Computed values

| Crystal | Space group | Case | Functional | Remark | Result |
|---|---|---|---|---|---|
| W_Hf near the a-HfO<sub>2</sub>/monolayer WS<sub>2</sub> interface | - | 2.3 Å into the amorphous HfO2 from interface 1, at a site bonded to 6 O, Fermi level at the VBM of monolayer WS2, against bcc W and hcp Hf | HISS | one site in one model; not converged with the cell's size; a hybrid's energy for a metal is a doubtful reference; not checked against measurements | formation energy (charge +2) 1.21 eV |
| amorphous In-Ga-Zn oxide (In:Ga:Zn = 4:2:3) | - | In atom (with a share of the trapped electrons; neighbours O at 2.16, 2.19, 2.24 and 2.24 Å; nearest metal In at 3.16 Å; 1.96 Å from the defect) at an O vacancy holding one H (charge -1; as H on metal; the missing O was bonded to 3 In and 1 Zn; nearest metals In at 2.0 Å, In at 2.0 Å, Zn at 2.3 Å, In at 2.7 Å and Zn at 3.2 Å) | LAK on r2SCAN geometries | such values missed their lab check, which had only other elements; a learned potential made the glass; it may ionize in a larger cell; metals trap two of the electrons, and in HSE06 such forms are almost never as stable as charge +1 | quadrupole coupling C_Q of ¹¹⁵In 284 MHz; field-gradient asymmetry η 0.18 |
| reaction Al(CH3CH(CH2)CH3)2(Cp)* → Al(CH3CH(CH2)CH3)(Cp)* + CH3CH(CH2)CH3* on Al/Cu-terminated η2-CuAl(001) (axes b < c < a) | - | - | RPBE//rev-vdW-DF2 | an adsorbate's ring lies on the surface, and has nearly left its metal; the reactant is unbound in this method, so this means little; the top lies below the separated reactants or products | activation barrier from the adsorbed reactant -0.11 eV |
| Ni substituting for Al at the coincidence interface of Al3Sc(111) with Ti(0001) | - | one solute atom per 0.87 nm², matched at 1:4 surface cells, rotated by 0°, Ti strained by -1.6% and -1.6% | r²SCAN | not checked against measurements; an idealized interface, with no sites tried inside the Ti; the conductor would break within itself first | free-surface segregation energy from a substitutional site in bulk Al3Sc (negative if bound) (solute on the Al3Sc fracture surface) 0.54 eV |
| beta-Ga<sub>2</sub>O<sub>3</sub> | - | Mg–Mg complex (MgGa–MgGa), charge 0, spin 1, on the Ga site with 4 O at a mean 1.84 Å and the Ga site with 6 O at a mean 2.00 Å, about C1 symmetry, nucleus: Mg with 4 O at 1.87 to 1.99 Å, part of the defect, 1.97 Å from the atom with the most spin | DD-PBE0 on HSE06 geometries | the isotropic part lacks core polarization | isotropic ²⁵Mg hyperfine coupling a 3.00 MHz; axial ²⁵Mg hyperfine coupling b (A∥ = a + 2b) 0.12 MHz |
| aminated m-HfO<sub>2</sub>(001) carrying 3.8 μ2-NH<sub>2</sub> and 3.8 μ2-OH per nm² | - | band of the bend of NH bonded to three Hf (mixed with the twist of NH2 bonded to two Hf; bend of OH bonded to three Hf; the lower in wavenumber of 2 such; 2 modes per cell) at the reacting site after the step N-H* + HfCl4 → N-HfCl3* + HCl, simulation cell of 1.1 nm² | r2SCAN+rVV10 | such values missed their lab check in r2SCAN+rVV10; the product may have lower forms | harmonic wavenumber of the band's lowest mode 709 cm-1; harmonic wavenumber of the band's highest mode 715 cm-1 |
| [Ag(C<sub>2</sub>H<sub>7</sub>NO)(H<sub>2</sub>O)]⁺(aq) = [Ag(C<sub>2</sub>H<sub>7</sub>NO)(OH)](aq) + H⁺(aq) | - | ligand, in any protonation state: ethanolamine | DLPNO-CCSD(T)/CBS//B3LYP-D4 plus ωB97M-V/SMD solvation with no outer waters and a literature proton hydration energy | the same calculation in ωB97M-V/SMD missed its lab check; the method's mean absolute error on like measurements is 4.4 log units | pKa at 25 °C 10.7 |
| AlN | - | Mg–Hf complex (MgAl–HfAl), charge -1, spin 1/2, about Cs symmetry, nucleus: Mg with 4 N at 2.01 to 2.07 Å, part of the defect, 3.11 Å from the atom with the most spin | HSE06 | the isotropic part lacks core polarization | principal ²⁵Mg hyperfine value (smallest in size) 0.06 MHz; principal ²⁵Mg hyperfine value (middle in size) 0.07 MHz; principal ²⁵Mg hyperfine value (largest in size) -0.09 MHz |
| MFM capacitor at V = 0 (film: Pca21 ZrO<sub>2</sub> (001), both electrodes: TiN (111) with Ti termination) | - | 8 cation planes thick, rock-salt TiN strained to fit the film, abrupt single-domain model, polarization counted from cubic fluorite, with 1/2 O removed and 1/2 N added for each outermost cation at its top interface, polarized away from the top interface | PBEsol on r2SCAN+rVV10 geometries | not checked against measurements; a band edge is near the Fermi level in r2SCAN+rVV10, so carriers may spill into the film; electrons in the film probably pin an interface's barrier; a band edge is near the Fermi level in r2SCAN+rVV10, so carriers may spill into the film in the reference capacitor; electrons in the film probably pin an interface's barrier in the reference capacitor | shift of the top interface's electron barrier from the stoichiometric interface's 0.12 eV |
| α-Al<sub>2</sub>O<sub>3</sub> | - | Nb at the Al position (NbAl), charge +1, spin 1/2, about C1 symmetry, nucleus: Al with 6 O at 1.84 to 1.98 Å, 3.29 Å from the atom with the most spin | r2SCAN on HSE06 geometries | the isotropic part lacks core polarization | isotropic ²⁷Al hyperfine coupling a 21.8 MHz; axial ²⁷Al hyperfine coupling b (A∥ = a + 2b) 1.38 MHz |
| B3 AlP | - | Ta at the Al position (TaAl), 1E20 defects/cc, defect charge +2, free-carrier scattering off | PBEsol (partly with r2SCAN force constants) + T-matrix and Boltzmann transport | the same calculation in r2SCAN missed its lab check on dopants that give free carriers; the defect's scattering is probably a little low; from a small supercell, whose images affect the defect strongly | mean phonon-defect scattering rate from the force-constant change alone (1 THz) 0.27 ns⁻¹; mean phonon-defect scattering rate from the force-constant change alone (1.5 THz) 1.6 ns⁻¹; mean phonon-defect scattering rate from the force-constant change alone (2 THz) 6.1 ns⁻¹; mean phonon-defect scattering rate from the force-constant change alone (3 THz) 59 ns⁻¹; mean phonon-defect scattering rate from the force-constant change alone (4 THz) 85 ns⁻¹; mean phonon-defect scattering rate from the force-constant change alone (6 THz) 64 ns⁻¹ |
| α-cristobalite SiO2(101) with 4.9 single silanols per nm², after adding 2.5 HCl per nm² | - | one impact of a neutral 50 eV Ar atom, incident along the normal, on a line that passes 1.64 Å from O 0.3 Å below the top and 1.97 Å from H at the top, slab at 0 K | r2SCAN molecular dynamics | one trajectory, not a mean | greatest recoil energy of any of the slab's Cl atoms 0.46 eV; greatest recoil energy of any of the slab's H atoms 0.94 eV |
| hydroxylated monoclinic-phase ZrO<sub>2</sub> (-111), bridging OH density 4.5 per nm² | - | ordered monolayer of the silanetriol C8H20O3Si (O-H* + R-Si(OH)3 → O-Si(OH)2R* + H2O, R = octyl), 2.25 molecules/nm², 1 per cell | BEEF-vdW on rev-vdW-DF2 geometries | not checked against measurements; the silanes aren't cross-linked; protons moved, so the layer isn't quite the equation's product; includes a rearrangement of the surface | reaction energy per molecule (from the uncoated surface and the gas, negative if favourable) -1.61 eV |
| CHCCHCH(O)CC adsorbed on Rh(100) | - | - | optB88-vdW//rev-vdW-DF2 | the same calculation in rev-vdW-DF2 missed its lab check | formation energy (against CH4(g), H2O(g) and H2(g)) 6.66 eV |
| reaction Co(iPr-amd)2* → Co(iPr-amd)* + iPr-amd* on Si-terminated CoSi2(111) precovered with 6.1 H per nm² | - | 1.49 nm² cell, iPr-amd: N,N'-diisopropylacetamidinate | RPBE//rev-vdW-DF2 | the barrier may be far too high, as the path may not begin at the reactant's lowest pose; a lower path may have been missed; may be bound too weakly, as this method favours another spin; the reactant is unbound in this method, so this means little | activation barrier from the adsorbed reactant 0.90 eV |
| zinc-blende GaSb | F-43m | Pb on Ga's site | DD-RSH-CAM | this method missed its lab check | highest stable charge 1 e; lowest stable charge -1 e |
| InP (F-43m) with Al on 3.12% of the In sites (6.1×10²⁰ cm⁻³) | - | periodic array of neutral dopants, at the undoped r2SCAN+rVV10 lattice, no spin-orbit coupling | TASK on r2SCAN geometries | not checked against measurements | band velocity relative to the undoped band's (corrected for the array's band folding, conduction band, at the level that one electron per dopant would reach) 0.98; spectral weight kept by the unfolded band (conduction band, at the level that one electron per dopant would reach) 98 %; share of the band on Al (conduction band, at the level that one electron per dopant would reach) 0.7 %; share of the band on the replaced atom before doping (conduction band, at the level that one electron per dopant would reach) 1.7 % |
| ZnO | - | Li at the Zn position (LiZn), charge -1, C3v symmetry, local vibrational mode: the 2nd highest of 2, in a phonon gap | r²SCAN | its lab check passed, but had no case like this | isotope shift of the harmonic wavenumber (⁶Li in place of ⁷Li at the defect's Li) 2.5 cm-1; isotope shift of the harmonic wavenumber (¹⁸O in place of ¹⁶O at an O 1.98 Å from the defect's Li) -7.4 cm-1 |
| gaseous BCl2(OEt) | - | name: dichloro(ethoxy)borane | binary-encounter-Bethe (BEB) theory on Hartree-Fock orbitals with an ωB97M-V threshold | this method missed its lab check | peak total electron-impact ionization cross section 13.9 Å² |
| hydroxylated hexagonal La<sub>2</sub>O<sub>3</sub>(0001) (10.0 OH/nm²) | - | C atom (bonded to 3 H and C; one of 2 alike) of intact adsorbed iPrOH, θ = 0.83 nm⁻² | r2SCAN on r2SCAN+rVV10 geometries | one of several forms of this termination; the surface is metastable, as it has a lower form; a little less sure, as it converged slowly | Bader charge of C (with the core hole, counting its charge) -1.10 e; adsorbate's gain of Bader electrons with the core hole (which overstates the charge transfer) 0.10 |
| γ-InSe:Cd (R3m) with 3.12% of In replaced by Cd (5.3 × 10^20 cm^-3) | - | bulk, neutral dopants in a periodic supercell, site with 3 Se and 1 In neighbors below the layer midplane (along z), pristine r2SCAN+rVV10 lattice constants, 3m site symmetry, SOC neglected | LAK on r2SCAN+rVV10 geometries | the same calculation in HSE06 missed its lab check; another form is close in energy, and other methods may prefer it | calculated change in the band gap (undoped host with as many holes in jellium) 0.011 eV; rise of the absorption edge (undoped host with as many holes in jellium) 0.608 eV; optical effective mass (undoped host with as many holes in jellium) 0.562 m_e; unscreened plasma energy (undoped host with as many holes in jellium) 1.14 eV |
| hexagonal MoP | P-6m2 | F at an interstitial site (F<sub>i</sub>), lowest-energy site, F coordinated by 3 Mo and 6 P, F from HF with H<sub>2</sub> as by-product | RPBE on rescaled r2SCAN geometries | not checked against measurements | solution energy (without zero-point energy) 4.07 eV; solution energy (with zero-point energy from r2SCAN) 4.04 eV |
| bare RuAl(110) | - | ordered monolayer of the thiol C12H23F3S (R-SH → RS* + ½ H2, R = 12,12,12-trifluorododecyl) | optB88-vdW on rev-vdW-DF2 geometries | this kind of calculation missed its lab check; r2SCAN+rVV10's magnetism here may be an artefact | packing density with the lowest energy per molecule (out of 3.19 and 3.99) 3.99 molecules/nm² |
| WF adsorbed on the F-precovered (9.6 nm⁻²), Si-terminated (112) surface of tetragonal WSi<sub>2</sub> | - | A = 1.24 nm² | rev-vdW-DF2 | this method missed its lab check on clean surfaces; the surface itself rearranges; may include a further rebuilding of the surface | formation energy (against W(s), HF(g) and H2(g)) 0.19 eV; change in adsorption energy from the clean surface (positive if weaker) 0.99 eV |